Task: estimate the DFT-HSE06 result for Ge_Al in wurtzite aluminum nitride (M_tot = 1 μ_B at q = 0, M_tot = 0 μ_B at q = -1) (remark: one charge is never the lowest (negative U); one vibration describes it poorly; such barriers missed their lab check, and real ones can be far lower).
Answer: classical barrier to electron trapping by the defect in charge state 0, from configuration-coordinate curves 0.07 eV, E_b (Marcus), electron capture, q = 0 0.01 eV and Marcus barrier for valence-band hole capture by the -1 charge state 1.22 eV

Task: estimate the HSE06 on r2SCAN geometries result for a Ga atom (bonded to 5 O; 3.90 Å from the defect) at an O vacancy holding one H (charge -1; as H on metal; the missing O was bonded to 3 In; nearest metals Ga at 1.6 Å, In at 2.1 Å, In at 2.1 Å, In at 2.2 Å and In at 3.9 Å) in In-Ga-Zn oxide (amorphous, 10:1:1 metal atomic ratio) (remark: such values missed their lab check; a learned potential made the glass; it may ionize in a larger cell; metals trap two of the electrons, and in HSE06 such forms are almost never as stable as charge +1).
Answer: ⁷¹Ga C_Q -23.6 MHz

Task: estimate the ωB97M-V//ωB97X-D3(BJ) result for the gas-phase dissociative electron attachment e⁻ + Hf(NMe2)2(OEt) → Hf(NMe2)(OEt) + NMe2⁻ (remark: not checked against measurements).
Answer: thermodynamic threshold (T = 0 K) 3.16 eV

Q: What does rev-vdW-DF2 give for an ordered monolayer of the thiol C10H5F17S (R-SH → RS* + ½ H2, R = 1H,1H,2H,2H-perfluorodecyl) on Cu(100) (clean surface) (2.63 × 10¹⁴ molecules/cm², 1 per cell) (remark: not checked against measurements; without the metal adatoms that real thiolates bind)?
A: The energy of reaction per attached molecule starting from the unfunctionalised substrate and the gas (negative if downhill) is -2.15 eV and the area-normalised energy of reaction between the uncoated substrate and the vapour (negative when exothermic) is -5.7 eV/nm².